Relaxed structures from a DFT study of interstitial N at the threading mixed (a+c) dislocation in GaN (P63mc)

They can include metastable forms and reference structures, such as a clean host or a free molecule. Learned potentials proposed many of the starting structures, and made any amorphous part.

The defect in the dipole's cell (Ga336N337, charge -2, net moment 1 μB), relaxed in r2SCAN:
673
Lattice="19.2073 -19.3712 2.4399 18.9034 19.3712 -3.2153 0 0 10.3674" pbc="T T T"
N 13.815 11.982 -2.016
N 21.737 9.218 -1.764
N 17.027 11.967 -1.801
N 23.371 11.997 -1.776
N 20.219 11.979 -1.722
N 15.639 14.811 -1.693
N 18.815 14.76 -1.603
N 21.973 14.764 -1.605
Ga 28.056 7.451 -1.522
Ga 13.728 10.127 -1.473
Ga 26.47 10.165 -1.371
N 20.658 17.541 -1.398
N 17.484 17.567 -1.399
Ga 15.32 7.276 -1.343
Ga 26.622 4.725 -1.163
Ga 24.926 7.43 -1.212
Ga 16.932 10.104 -1.224
Ga 23.323 10.162 -1.169
Ga 15.41 12.929 -1.227
Ga 24.965 12.919 -1.171
Ga 18.565 7.345 -1.122
Ga 21.768 7.394 -1.083
Ga 20.143 10.132 -1.121
Ga 18.623 12.895 -1.076
Ga 21.81 12.91 -1.061
Ga 23.498 4.667 -0.964
Ga 28.575 2.086 -0.869
Ga 20.329 4.617 -0.921
Ga 17.229 15.685 -0.936
Ga 20.411 15.674 -0.898
Ga 25.4 1.964 -0.755
Ga 32.189 1.23 -0.653
Ga 22.265 1.882 -0.669
Ga 19.096 18.449 -0.682
Ga 35.333 0.954 -0.622
Ga 19.117 1.831 -0.641
Ga 27.203 -0.692 -0.447
N 32.575 4.778 -0.383
N 7.09 4.655 -0.265
Ga 12.844 0.544 -0.125
Ga 34.167 3.761 -0.127
N 10.364 4.585 -0.09
Ga 9.884 0.849 0.043
N 8.875 7.414 -0.042
Ga 3.578 0.926 0.07
Ga 6.74 0.921 0.055
N 10.552 10.229 0.141
N 29.566 4.801 0.241
Ga 16.779 -3.796 0.306
Ga 5.454 3.707 0.277
Ga 8.662 3.677 0.348
N 12.134 7.322 0.26
N 31.762 -4.527 0.365
N 13.741 4.4 0.44
N 27.995 7.476 0.418
Ga 7.223 6.489 0.466
N 13.766 10.137 0.497
Ga 11.933 3.585 0.579
N 15.349 7.262 0.627
N 26.425 10.188 0.573
N 12.209 -4.77 0.728
Ga 31.194 4.052 0.699
Ga 10.437 6.429 0.667
N 24.901 7.427 0.733
N 16.951 10.106 0.74
N 15.437 12.946 0.744
Ga 15.404 -6.589 0.828
N 26.592 4.704 0.779
N 18.579 7.325 0.84
N 20.141 10.134 0.835
N 23.3 10.172 0.781
N 24.921 12.952 0.777
N 10.658 -7.435 0.885
Ga 31.412 -6.278 0.901
N 17.122 4.499 0.931
Ga 29.62 6.599 0.868
N 21.767 7.382 0.87
Ga 12.102 9.215 0.921
N 18.62 12.913 0.883
N 21.785 12.932 0.892
N 33.499 -1.708 1.035
N 20.35 4.586 1.037
N 23.506 4.642 0.987
N 17.219 15.728 1.023
N 28.622 2.022 1.084
Ga 13.685 6.293 1.055
Ga 28.036 9.273 1.055
N 20.379 15.71 1.057
N 7.573 -7.383 1.241
Ga 13.85 -4.057 1.187
N 25.437 1.917 1.202
Ga 15.311 9.155 1.243
Ga 13.763 12.017 1.181
Ga 12.29 -6.583 1.335
N 9.242 -4.664 1.274
Ga 33.172 -3.64 1.333
N 30.278 -0.518 1.319
N 35.357 1.013 1.34
N 32.223 1.332 1.287
N 15.989 1.648 1.345
N 19.139 1.787 1.316
N 22.291 1.851 1.286
Ga 26.514 6.539 1.293
Ga 24.898 9.253 1.341
N 19.068 18.495 1.273
Ga 28.199 3.845 1.361
Ga 16.967 6.392 1.423
Ga 18.538 9.193 1.436
Ga 16.983 11.969 1.417
Ga 10.709 -9.241 1.496
N 6.189 -4.604 1.512
N 27.255 -0.761 1.49
Ga 23.378 6.491 1.508
Ga 21.738 9.228 1.468
Ga 20.194 11.976 1.505
Ga 23.368 11.994 1.458
Ga 15.554 14.787 1.507
N 29.176 -3.416 1.601
N 11.202 -1.982 1.567
N 21.031 -0.952 1.623
N 24.165 -0.896 1.554
Ga 15.574 3.524 1.577
Ga 25.123 3.762 1.643
Ga 20.2 6.452 1.552
Ga 18.765 14.744 1.62
Ga 21.944 14.75 1.625
N 8.069 -1.844 1.696
N 14.747 -1.364 1.697
N 17.871 -1.049 1.705
Ga 18.797 3.656 1.735
Ga 21.985 3.71 1.744
Ga 9.183 -6.502 1.785
N 4.917 -1.825 1.781
Ga 35.135 -0.884 1.767
Ga 32.09 -0.641 1.833
N 12.823 0.575 1.805
N 34.148 3.854 1.809
Ga 17.45 17.531 1.826
Ga 20.624 17.517 1.829
Ga 10.843 -3.821 1.855
N 22.964 -3.699 1.889
N 26.117 -3.642 1.877
Ga 27.1 1.087 1.911
Ga 30.323 1.404 1.939
N 19.838 -3.744 1.992
N 3.606 0.949 2.025
N 6.765 0.947 2.01
N 9.897 0.889 1.994
Ga 20.776 0.92 2.046
Ga 23.931 0.97 1.986
N 23.078 -14.718 2.134
N 24.808 -6.453 2.125
Ga 7.787 -3.703 2.147
Ga 28.949 -1.647 2.116
Ga 17.646 0.839 2.089
Ga 33.833 1.993 2.114
N 19.906 -14.723 2.197
N 23.274 -9.222 2.249
N 21.614 -6.487 2.162
N 16.755 -3.879 2.242
Ga 14.645 0.584 2.245
N 5.479 3.728 2.235
N 21.637 -11.979 2.27
N 24.838 -11.957 2.258
N 20.096 -9.25 2.349
N 26.501 -9.179 2.319
N 28.075 -6.37 2.282
Ga 4.663 -3.685 2.278
Ga 22.669 -1.829 2.327
Ga 25.817 -1.765 2.264
N 8.691 3.708 2.311
N 16.785 -14.666 2.383
N 18.48 -11.974 2.43
N 18.471 -6.539 2.358
Ga 19.523 -1.878 2.412
Ga 12.871 -1.39 2.405
Ga 9.71 -0.996 2.394
N 7.245 6.501 2.427
Ga 19.614 -18.454 2.543
Ga 16.373 -2.034 2.522
Ga 3.363 -0.918 2.513
Ga 6.533 -0.922 2.468
N 11.96 3.603 2.534
N 31.078 3.79 2.517
N 16.944 -9.26 2.613
Ga 24.611 -4.571 2.594
Ga 27.914 -4.421 2.582
N 10.472 6.438 2.634
Ga 21.483 -15.682 2.734
N 15.345 -11.94 2.749
Ga 21.457 -4.62 2.653
Ga 11.56 1.709 2.724
Ga 2.048 1.848 2.749
Ga 8.388 1.829 2.74
Ga 5.218 1.86 2.727
Ga 18.339 -15.687 2.842
Ga 23.243 -7.362 2.815
N 15.345 -6.562 2.767
Ga 18.372 -4.685 2.84
N 29.556 6.55 2.805
Ga 20.07 -12.922 2.942
Ga 23.235 -12.897 2.857
Ga 21.706 -10.15 2.93
Ga 24.892 -10.104 2.907
Ga 20.09 -7.411 2.933
Ga 26.467 -7.285 2.864
N 31.438 -6.317 2.885
Ga 32.684 4.686 2.86
N 12.139 9.195 2.895
N 13.799 -9.241 3.008
N 13.73 -3.777 3.005
Ga 7.107 4.63 2.956
N 13.746 6.294 3.034
N 27.986 9.25 2.995
Ga 18.56 -10.169 3.112
Ga 28.107 -10.08 3.053
Ga 10.364 4.545 3.121
N 13.827 11.986 3.145
Ga 16.944 -12.898 3.175
N 12.217 -11.894 3.191
Ga 16.974 -7.445 3.227
Ga 29.734 -7.228 3.187
N 26.458 6.5 3.237
Ga 8.863 7.405 3.173
N 15.359 9.136 3.211
N 12.226 -6.525 3.275
Ga 15.316 -4.725 3.325
N 33.24 -3.549 3.317
N 28.101 3.759 3.299
N 24.872 9.239 3.287
Ga 15.423 -10.151 3.444
N 10.653 -9.204 3.437
N 17 6.367 3.388
N 18.563 9.182 3.396
N 21.738 9.217 3.42
Ga 10.515 10.227 3.355
N 17.026 11.969 3.382
N 23.371 11.997 3.407
N 15.538 3.521 3.524
Ga 29.707 4.747 3.485
N 20.195 6.427 3.508
N 23.347 6.461 3.457
Ga 12.091 7.307 3.469
N 20.219 11.978 3.461
N 15.626 14.812 3.471
Ga 13.84 -12.815 3.589
N 25.06 3.71 3.588
N 18.809 14.76 3.578
N 21.971 14.764 3.578
Ga 13.849 -7.449 3.669
N 9.123 -6.46 3.728
N 35.125 -0.827 3.725
N 18.765 3.622 3.694
N 21.939 3.668 3.698
Ga 13.772 4.424 3.672
Ga 28.056 7.451 3.661
Ga 13.735 10.124 3.709
Ga 31.589 -4.49 3.78
N 10.746 -3.736 3.79
N 32.087 -0.604 3.776
Ga 15.322 7.275 3.84
Ga 26.47 10.165 3.812
N 20.656 17.541 3.785
N 17.478 17.568 3.786
Ga 12.279 -10.113 3.865
N 23.869 0.919 3.941
N 27.043 1.029 3.865
N 30.275 1.339 3.881
Ga 12.36 -4.727 3.975
N 17.6 0.794 4.039
N 20.724 0.87 3.999
Ga 26.625 4.722 4.022
Ga 24.927 7.429 3.972
Ga 16.934 10.104 3.96
Ga 23.323 10.161 4.014
Ga 15.414 12.93 3.965
Ga 24.965 12.919 4.013
Ga 10.724 -7.418 4.13
N 7.722 -3.653 4.092
N 28.891 -1.705 4.104
N 33.837 2.073 4.066
Ga 17.088 4.551 4.146
Ga 18.566 7.344 4.062
Ga 21.77 7.392 4.1
Ga 20.144 10.131 4.062
Ga 18.624 12.895 4.108
Ga 21.81 12.909 4.123
N 4.615 -3.645 4.228
N 25.762 -1.822 4.218
N 14.607 0.553 4.178
Ga 23.504 4.66 4.22
N 22.615 -1.882 4.281
Ga 33.474 -1.764 4.251
N 12.819 -1.321 4.34
Ga 28.585 2.085 4.323
Ga 20.333 4.616 4.262
Ga 17.228 15.685 4.25
Ga 20.409 15.674 4.285
N 19.47 -1.935 4.365
N 6.479 -0.875 4.423
N 9.653 -0.944 4.353
Ga 25.423 1.939 4.428
N 19.641 -18.421 4.5
Ga 7.598 -7.385 4.483
Ga 9.271 -4.69 4.519
N 16.37 -2.114 4.472
N 3.32 -0.875 4.467
Ga 32.188 1.225 4.53
Ga 19.122 1.829 4.542
Ga 22.275 1.877 4.514
Ga 19.095 18.449 4.503
N 21.405 -4.665 4.603
N 24.582 -4.618 4.55
N 27.864 -4.515 4.614
Ga 30.285 -0.545 4.565
Ga 35.332 0.954 4.562
Ga 15.973 1.724 4.567
N 21.504 -15.658 4.688
Ga 6.179 -4.619 4.748
Ga 27.294 -0.771 4.694
N 11.499 1.79 4.681
N 2.007 1.891 4.703
N 5.179 1.899 4.682
N 8.351 1.875 4.696
N 18.35 -15.651 4.792
N 23.243 -12.884 4.812
N 23.216 -7.383 4.771
N 26.46 -7.324 4.832
N 18.293 -4.744 4.783
Ga 11.151 -2.07 4.801
Ga 24.172 -0.871 4.786
N 32.578 4.782 4.799
N 20.065 -12.905 4.892
N 21.689 -10.15 4.881
N 24.893 -10.11 4.866
N 20.041 -7.433 4.881
Ga 8.037 -1.877 4.923
Ga 14.723 -1.28 4.935
Ga 17.86 -0.988 4.928
Ga 21.024 -0.917 4.85
N 7.089 4.652 4.918
N 28.13 -10.094 5.021
Ga 4.885 -1.847 5.009
N 16.919 -12.87 5.117
N 18.524 -10.167 5.057
Ga 22.974 -3.668 5.114
Ga 26.164 -3.611 5.069
Ga 29.461 -3.491 5.149
Ga 12.845 0.544 5.059
Ga 34.167 3.761 5.057
N 10.364 4.582 5.093
N 8.874 7.407 5.141
N 16.903 -7.474 5.169
N 29.775 -7.266 5.169
Ga 19.839 -3.705 5.225
Ga 9.885 0.849 5.226
Ga 6.74 0.921 5.239
Ga 18.087 -17.519 5.253
N 15.196 -4.816 5.261
Ga 3.577 0.925 5.253
N 10.55 10.211 5.329
Ga 19.956 -14.761 5.431
Ga 23.112 -14.744 5.362
N 15.37 -10.161 5.384
Ga 21.623 -6.458 5.392
Ga 24.807 -6.416 5.353
N 29.562 4.803 5.422
N 12.136 7.313 5.444
N 13.78 -12.837 5.528
Ga 21.668 -11.988 5.502
Ga 24.849 -11.961 5.482
Ga 23.285 -9.206 5.477
Ga 26.492 -9.164 5.535
Ga 28.061 -6.346 5.486
Ga 16.784 -3.796 5.489
Ga 5.453 3.706 5.46
Ga 8.662 3.675 5.532
Ga 16.859 -14.722 5.623
Ga 20.127 -9.24 5.586
N 13.774 -7.482 5.608
Ga 18.497 -6.51 5.598
N 13.743 4.395 5.624
N 27.994 7.477 5.601
Ga 18.533 -11.994 5.668
N 31.723 -4.527 5.692
Ga 7.222 6.486 5.65
N 13.781 10.11 5.678
N 12.217 -10.136 5.804
Ga 11.933 3.582 5.762
N 15.354 7.252 5.811
N 26.425 10.189 5.756
Ga 16.995 -9.27 5.855
N 12.211 -4.77 5.912
Ga 31.195 4.067 5.879
Ga 10.437 6.425 5.851
N 24.902 7.427 5.917
N 16.956 10.099 5.924
N 15.448 12.935 5.933
Ga 15.414 -11.976 5.99
Ga 15.405 -6.589 6.012
N 26.593 4.704 5.963
N 18.581 7.322 6.024
N 20.144 10.132 6.019
N 23.301 10.171 5.964
N 24.922 12.952 5.961
N 10.659 -7.435 6.068
Ga 31.418 -6.363 6.11
N 17.124 4.495 6.115
Ga 29.619 6.601 6.052
N 21.768 7.381 6.053
Ga 12.106 9.207 6.104
N 18.628 12.911 6.067
N 21.789 12.932 6.076
N 33.493 -1.692 6.213
N 20.351 4.585 6.221
N 23.506 4.642 6.169
Ga 13.686 6.289 6.239
Ga 28.036 9.274 6.239
N 17.25 15.724 6.207
N 20.391 15.711 6.239
Ga 13.857 -9.273 6.251
N 28.625 2.019 6.274
Ga 12.286 -11.937 6.434
N 7.573 -7.384 6.425
Ga 13.852 -4.057 6.37
N 25.435 1.916 6.381
Ga 15.319 9.141 6.428
Ga 13.783 11.978 6.385
Ga 12.29 -6.583 6.519
N 9.242 -4.664 6.458
N 30.266 -0.544 6.501
N 35.355 1.016 6.522
N 32.218 1.316 6.471
N 15.989 1.647 6.528
N 19.14 1.786 6.5
N 22.292 1.85 6.469
Ga 28.2 3.846 6.548
Ga 26.514 6.539 6.477
Ga 24.899 9.253 6.525
N 19.072 18.496 6.457
Ga 33.229 -3.602 6.568
N 27.247 -0.773 6.635
Ga 16.97 6.387 6.607
Ga 18.542 9.189 6.62
Ga 16.993 11.962 6.602
Ga 23.371 11.994 6.642
Ga 10.709 -9.241 6.679
N 6.189 -4.604 6.695
N 24.168 -0.897 6.738
Ga 20.201 6.45 6.736
Ga 23.378 6.491 6.691
Ga 21.74 9.227 6.652
Ga 20.199 11.973 6.689
Ga 15.594 14.78 6.713
N 11.202 -1.982 6.75
N 21.032 -0.952 6.805
Ga 15.572 3.523 6.759
Ga 25.122 3.762 6.823
Ga 18.784 14.742 6.806
Ga 21.951 14.749 6.809
N 8.069 -1.844 6.879
N 14.747 -1.363 6.88
N 17.872 -1.049 6.888
Ga 18.798 3.655 6.918
Ga 21.986 3.709 6.927
Ga 9.183 -6.503 6.968
Ga 10.843 -3.821 7.039
N 26.113 -3.645 7.025
N 4.916 -1.825 6.964
Ga 35.135 -0.877 6.959
Ga 32.073 -0.655 7.041
N 12.823 0.575 6.989
N 34.146 3.851 6.992
Ga 17.453 17.53 7.008
Ga 20.627 17.517 7.012
N 22.968 -3.698 7.068
Ga 27.09 1.085 7.079
Ga 30.33 1.416 7.128
N 18.05 -17.464 7.208
N 19.84 -3.743 7.174
N 29.215 -3.468 7.192
N 3.605 0.949 7.209
N 6.765 0.947 7.193
N 9.897 0.889 7.178
Ga 20.776 0.92 7.229
Ga 23.929 0.971 7.17
N 23.077 -14.719 7.317
N 21.616 -6.487 7.345
N 24.814 -6.455 7.314
Ga 7.787 -3.703 7.33
Ga 17.646 0.838 7.273
Ga 33.828 1.989 7.297
N 19.905 -14.723 7.381
N 24.836 -11.962 7.441
N 23.274 -9.224 7.432
N 28.075 -6.426 7.45
N 16.757 -3.879 7.425
Ga 28.888 -1.548 7.364
Ga 14.645 0.584 7.429
N 5.479 3.728 7.418
N 21.636 -11.98 7.453
N 20.097 -9.249 7.533
N 26.497 -9.197 7.498
N 18.472 -6.539 7.541
Ga 4.662 -3.685 7.461
Ga 22.667 -1.828 7.509
Ga 25.809 -1.765 7.45
N 8.691 3.708 7.494
N 16.785 -14.666 7.567
N 18.48 -11.974 7.614
Ga 19.523 -1.878 7.595
Ga 12.871 -1.39 7.588
Ga 9.71 -0.996 7.578
N 7.244 6.501 7.611
Ga 19.612 -18.454 7.727
Ga 16.373 -2.034 7.705
Ga 3.362 -0.918 7.696
Ga 6.532 -0.922 7.651
N 11.96 3.603 7.717
N 31.078 3.791 7.693
N 16.945 -9.259 7.797
Ga 21.457 -4.619 7.836
Ga 24.598 -4.57 7.779
Ga 27.729 -4.534 7.808
N 10.47 6.439 7.818
Ga 21.482 -15.683 7.918
N 15.346 -11.938 7.932
Ga 11.56 1.71 7.908
Ga 2.048 1.848 7.933
Ga 8.388 1.829 7.923
Ga 5.218 1.86 7.911
Ga 18.339 -15.687 8.025
Ga 23.233 -12.9 8.041
Ga 23.242 -7.364 8
N 15.346 -6.561 7.95
Ga 18.373 -4.684 8.023
Ga 32.685 4.684 8.045
N 29.557 6.551 7.989
Ga 20.07 -12.922 8.126
Ga 21.706 -10.15 8.114
Ga 24.887 -10.113 8.092
Ga 20.091 -7.411 8.117
Ga 26.461 -7.317 8.058
N 31.48 -6.435 8.053
Ga 7.107 4.63 8.14
N 12.133 9.2 8.078
Ga 28.105 -10.09 8.239
N 13.799 -9.24 8.192
N 13.73 -3.777 8.188
N 13.743 6.296 8.218
N 27.986 9.25 8.179
Ga 18.56 -10.169 8.296
N 30.18 -3.559 8.336
Ga 10.364 4.546 8.305
Ga 16.944 -12.898 8.359
N 12.217 -11.894 8.375
Ga 16.974 -7.444 8.411
Ga 29.745 -7.246 8.39
N 26.458 6.503 8.42
Ga 8.863 7.407 8.357
N 15.356 9.135 8.398
N 12.227 -6.525 8.458
Ga 15.317 -4.725 8.508
N 33.348 -3.544 8.502
N 28.101 3.767 8.483
N 24.872 9.24 8.471
Ga 10.511 10.245 8.533
Ga 15.424 -10.15 8.627
N 10.653 -9.204 8.62
N 16.998 6.367 8.572
N 23.344 6.466 8.64
N 18.562 9.182 8.58
N 15.535 3.522 8.707
Ga 29.71 4.747 8.671
N 20.194 6.428 8.692
Ga 12.087 7.312 8.652
Ga 13.842 -12.812 8.773
Ga 31.67 -4.556 8.827
N 25.051 3.725 8.767
Ga 13.85 -7.448 8.852
N 9.124 -6.46 8.911
N 35.127 -0.825 8.913
N 18.762 3.623 8.877
N 21.935 3.671 8.881
Ga 13.77 4.426 8.855
Ga 12.279 -10.112 9.049
N 10.747 -3.736 8.973
N 32.084 -0.601 8.976
N 27.003 1.071 9.033
N 23.855 0.927 9.124
N 30.279 1.357 9.066
Ga 12.361 -4.726 9.158
N 17.596 0.795 9.222
N 20.716 0.872 9.182
N 33.84 2.075 9.248
Ga 10.725 -7.417 9.313
N 7.724 -3.653 9.276
N 28.761 -1.51 9.281
Ga 17.085 4.552 9.329
N 4.619 -3.644 9.411
N 25.725 -1.813 9.402
Ga 33.472 -1.779 9.438
N 14.605 0.553 9.362
N 19.46 -1.935 9.548
N 22.592 -1.881 9.461
N 12.818 -1.32 9.523
N 9.653 -0.944 9.537
N 6.48 -0.875 9.607
N 19.639 -18.421 9.684
Ga 7.599 -7.385 9.667
Ga 9.272 -4.69 9.702
N 24.533 -4.615 9.733
N 27.665 -4.568 9.732
N 16.366 -2.115 9.655
N 3.322 -0.874 9.651
N 21.385 -4.668 9.785
Ga 30.271 -0.532 9.757
Ga 15.97 1.725 9.751
N 21.503 -15.659 9.872
Ga 6.182 -4.619 9.932
N 11.499 1.792 9.865
N 2.008 1.892 9.887
N 5.179 1.9 9.866
N 8.351 1.876 9.88
N 18.35 -15.651 9.975
N 23.242 -12.886 9.996
N 23.207 -7.387 9.954
N 26.445 -7.337 10.021
N 18.284 -4.746 9.967
Ga 29.209 -3.369 10.05
Ga 11.15 -2.07 9.985
Ga 21.011 -0.914 10.035
Ga 24.142 -0.865 9.97
N 20.064 -12.905 10.075
N 21.687 -10.152 10.065
N 24.889 -10.114 10.05
N 20.037 -7.435 10.064
Ga 8.038 -1.877 10.107
Ga 14.721 -1.28 10.118
Ga 17.854 -0.987 10.112
N 18.523 -10.169 10.241
N 28.127 -10.093 10.207
Ga 4.887 -1.847 10.193
N 16.918 -12.872 10.301
Ga 22.945 -3.666 10.303
Ga 26.097 -3.606 10.292
Ga 18.086 -17.518 10.437
N 16.901 -7.476 10.353
N 29.749 -7.242 10.361
N 15.193 -4.817 10.445
Ga 19.828 -3.705 10.409
Ga 23.111 -14.745 10.546
Ga 24.796 -6.414 10.531
Ga 19.955 -14.761 10.615
N 15.369 -10.162 10.568
Ga 21.617 -6.459 10.576
N 13.78 -12.838 10.712
Ga 21.667 -11.989 10.686
Ga 24.848 -11.963 10.667
Ga 23.282 -9.208 10.661
Ga 26.487 -9.166 10.723
Ga 28.031 -6.314 10.672
Ga 16.857 -14.724 10.806
Ga 20.125 -9.241 10.769
N 13.773 -7.482 10.792
Ga 18.494 -6.511 10.782
Ga 18.532 -11.995 10.852
N 12.217 -10.135 10.988
Ga 16.994 -9.271 11.039
Ga 15.414 -11.977 11.174
Ga 13.857 -9.274 11.435
Ga 12.287 -11.936 11.618
N 18.051 -17.463 12.392
